Computed values

formula  system  theory  remark  ionisation energy of occupied level 1, counted from the highest, degenerate levels grouped [eV]  ionisation energy of occupied level 2, counted from the highest, degenerate levels grouped [eV]  ionisation energy of occupied level 3, counted from the highest, degenerate levels grouped [eV]  ionisation energy of occupied level 4, counted from the highest, degenerate levels grouped [eV]  ionisation energy of occupied level 5, counted from the highest, degenerate levels grouped [eV]  ionisation energy of occupied level 6, counted from the highest, degenerate levels grouped [eV]
gaseous LaH(vinyl)2  name: hydridodivinyllanthanum  G0W0@ωB97X-D3(BJ)//ωB97X-D3(BJ)  not checked against measurements  8.4  8.9  10.2  13.5  15.3  18.4
gaseous Co(CO)2(NO)(NCMe)  name: (acetonitrile)dicarbonyl(nitrosyl)cobalt  G0W0@ωB97X-D3(BJ)//ωB97X-D3(BJ)  not checked against measurements; spin-contaminated  7.2  7.3  7.3  8.0  8.3  9.1